Simulation summary

Task: estimate the DFT-PBEsol result for Rb2PdH6 (#225) (-0.8% uniaxial strain along [110]).
Answer: lowest optical phonon at the zone centre (negative if imaginary) 74.78 cm⁻¹, mean electronic relative permittivity 2.855 and long-wavelength refractive index (mean over directions) 1.690

Task: estimate the MACE-MPA-0 (machine-learned potential) result for Na2Li2SrP2 (R-3m).
Answer: lowest optical phonon at the zone centre (negative if imaginary) 93.79 cm⁻¹

Q: What does DFT-PBEsol give for Cd8SeTe7 (#111)?
A: The lowest optical phonon at the zone centre (negative if imaginary) is 32.13 cm⁻¹.

Task: estimate the DFT-PBEsol result for NbZrMo4 (F-43m).
Answer: lowest optical phonon at the zone centre (negative if imaginary) 157.3 cm⁻¹